First-principles data

Q: What does r2SCAN meta-GGA give for the (11-20) surface of TiTaW (P3m1) (6.8 Å film)?
A: The theoretical E_gap is 0.0 eV.

Task: estimate the HSE06 hybrid DFT result for a (0 1 0)-oriented surface of FeZr2Si2 (C2/m) (7.7 Å thick film).
Answer: theoretical E_gap 0.0 eV

Q: What does vdW-DF give for a (0 1 0)-oriented surface of Al2ZnBa2 (Immm) (6.8 Å thick film)?
A: The theoretical E_gap is 0.0 eV.

Task: estimate the HSE06 hybrid DFT result for a (11-20)-oriented surface of HgMnSe2 (R-3m) (5.0 Å thick film).
Answer: theoretical E_gap 0.0 eV

Task: estimate the HSE06 hybrid DFT result for RbFrO4 (C2/m).
Answer: theoretical E_gap 0.0 eV

Task: estimate the r²SCAN+SOC result for the (10-10) surface of ScPd2Ga (P63/mmc) (11.1 Å film).
Answer: theoretical E_gap 0.0 eV

Task: estimate the DFT (PBEsol) result for the (10-10) surface of Rb2LiCrBr6 (P-3m1) (12.6 Å film).
Answer: theoretical E_gap 1.5 eV

Q: What does r2SCAN meta-GGA give for a (10-10)-oriented surface of Pt2Sc3 (P-3m1) (11.8 Å thick film)?
A: The theoretical E_gap is 0.0 eV.

Q: What does PBEsol+SOC give for CoMgLi2N2 (R3m) (remark: not the ground state)?
A: The theoretical E_gap is 0.0 eV.

Task: estimate the BEEF-vdW result for Pb4NaKRb2Sb4 (Cm).
Answer: theoretical E_gap 0.3 eV

Task: estimate the HSE06 hybrid DFT result for a (0 0 1)-oriented surface of Al2AuCa (Cmcm) (10.5 Å thick film).
Answer: theoretical E_gap 0.0 eV

Task: estimate the HSE06 hybrid DFT result for a (001) film of Y4Ga2N (about 15 Å thick (on the ordered crystal's own axes), with Sc for the outermost Y).
Answer: theoretical E_gap 0.0 eV